Task: estimate the r²SCAN result for BInPSb (space group R3m, no. 160).
Answer: G$_{H}$ 49.35 GPa, VRH Young's modulus 121.9 GPa, C11 144.9 GPa, C12 39.05 GPa and C13 34.36 GPa

Q: What does PET-OMat-S (machine-learned potential) give for MoTaTi (space group Imma, no. 74)?
A: The G$_{H}$ is 67.06 GPa, the VRH Young's modulus is 180.7 GPa, the ν (Hill average) is 0.347, the polycrystalline longitudinal sound velocity is 5.203 km/s, the transverse acoustic velocity v$_{T}$ in polycrystalline form is 2.518 km/s and the Debye temperature Θ$_{D}$ from the average sound velocity is 327.7 K.

Task: estimate the GGA-PBEsol result for ordered SnS$_{0.5}$Se$_{0.5}$ (space group R$\bar{3}$m, no. 166).
Answer: G$_{H}$ 32.56 GPa, VRH Young's modulus 82.41 GPa, C11 100.6 GPa, C12 30.12 GPa, C13 45.79 GPa and C33 82.75 GPa

Task: estimate the GGA-PBE result for AlNi$_{2}$O$_{4}$ (space group Fd$\bar{3}$m, no. 227).
Answer: G$_{H}$ 45.77 GPa, VRH Young's modulus 127.5 GPa, C11 222.7 GPa, C12 185.5 GPa, C44 82.26 GPa and maximum spin magnetic moment on a single atom 1.205 Bohr magnetons

Task: estimate the PET-OMat-S (machine-learned potential) result for C$_{3}$Tl$_{4}$ (space group R$\bar{3}$m, no. 166).
Answer: G$_{H}$ 28.13 GPa, VRH Young's modulus 73.42 GPa, C11 123.5 GPa, C12 55.80 GPa, C13 32.91 GPa and C33 88.93 GPa

Q: What does GGA-PBEsol give for cubic perovskite lead metastannate?
A: The G$_{H}$ is 89.23 GPa, the VRH Young's modulus is 225.8 GPa, the C11 is 300.1 GPa, the C12 is 90.20 GPa and the C44 is 80.06 GPa.

Q: What does PET-OMat-S+D3(BJ) (machine-learned potential) give for BaI$_{3}$K (space group Pnma, no. 62)?
A: The G$_{H}$ is 4.25 GPa, the VRH Young's modulus is 11.34 GPa, the energy relative to the P4/mbm phase is -82.01 meV/atom, the ν (Hill average) is 0.335, the polycrystalline longitudinal sound velocity is 2.098 km/s and the transverse acoustic velocity v$_{T}$ in polycrystalline form is 1.044 km/s.

Q: What does GGA-PBEsol give for Ge$_{3}$SSe$_{2}$ (space group P$\bar{3}$m1, no. 164)?
A: The G$_{H}$ is 50.62 GPa, the VRH Young's modulus is 121.9 GPa, the C11 is 132.2 GPa, the C12 is 27.86 GPa, the C13 is 46.07 GPa and the C33 is 113.0 GPa.

Task: estimate the r²SCAN result for Rh (space group Fd-3m) (remark: doubtful).
Answer: G$_{H}$ 60.89 GPa, VRH Young's modulus 167.4 GPa, C11 295.0 GPa, C12 186.5 GPa, C44 65.77 GPa and ν (Hill average) 0.375
Experimentally, Rh (fcc, Fm-3m) has a shear modulus of 147 GPa (298 K, annealed), a Young's modulus of 380 GPa (298 K, annealed) and a Poisson's ratio of 0.26 (293 K).

Task: estimate the PET-OMat-S (machine-learned potential) result for Al$_{2}$As$_{4}$BIn (space group P3m1, no. 156).
Answer: G$_{H}$ 33.48 GPa, VRH Young's modulus 86.13 GPa, C11 104.4 GPa, C12 43.85 GPa, C13 40.00 GPa and C33 156.0 GPa

Q: What does PET-OMat-S+D3(BJ) (machine-learned potential) give for Hf2ZrSSe5 (space group P3m1)?
A: The G$_{H}$ is 28.41 GPa, the VRH Young's modulus is 69.11 GPa, the C11 is 121.5 GPa, the C12 is 28.11 GPa, the C13 is 12.63 GPa and the C33 is 51.67 GPa.

Task: estimate the PET-OMat-S (machine-learned potential) result for PdAuIn8 (space group C222).
Answer: G$_{H}$ 7.17 GPa and VRH Young's modulus 20.44 GPa

Q: What does MACE-MPA-0 (machine-learned potential) give for ordered AlAs$_{0.5}$Sb$_{0.5}$ (space group F$\bar{4}$3m, no. 216)?
A: The G$_{H}$ is 27.96 GPa, the VRH Young's modulus is 72.68 GPa, the maximum zone-centre vibrational frequency of the computational cell is 317.0 cm⁻¹ and the energy relative to the ordered P$\bar{4}$m2 structure is 0.160 meV/atom.

Q: What does MACE-MPA-0 (machine-learned potential) give for HfMoN2 (space group P-6)?
A: The G$_{H}$ is 53.83 GPa, the VRH Young's modulus is 148.3 GPa, the C11 is 265.7 GPa, the C12 is 176.6 GPa, the C13 is 152.6 GPa and the C33 is 323.1 GPa.

Task: estimate the GFN1-xTB (tight binding) result for CdPb$_{4}$Se$_{5}$ (space group I4/mmm, no. 139).
Answer: G$_{H}$ 30.21 GPa, VRH Young's modulus 79.94 GPa, C11 133.8 GPa, C12 101.7 GPa, C13 26.07 GPa and C33 122.2 GPa

Q: What does SevenNet-0 (machine-learned potential) give for HgLi$_{2}$SiTe$_{4}$ (space group I$\bar{4}$2m, no. 121)?
A: The G$_{H}$ is 8.81 GPa, the VRH Young's modulus is 23.60 GPa, the C11 is 36.55 GPa, the C12 is 23.36 GPa, the C13 is 19.30 GPa and the C33 is 27.90 GPa.